DFT results

r2SCAN ΔSCF on r2SCAN+rVV10 geometries predicts that a surface Al atom (bonded to 3 O, and to Cl of the adsorbate; 0.4 Å above the adsorbate-free surface's top heavy atom; one of 3 alike) beside intact adsorbed AlCl3 on pristine α-Al₂O₃(0001) (surface coverage 0.73 nm⁻²) (remark: its lab check passed, but had no case like this) has a core-level Al 2p3/2 binding-energy shift (relative to the substrate's own line) of 0.44 eV, an initial-state part of the Al 2p3/2 shift (relative to the substrate's own line) of 0.15 eV and a final-state (screening) part of the Al 2p3/2 shift (relative to the substrate's own line) of 0.29 eV.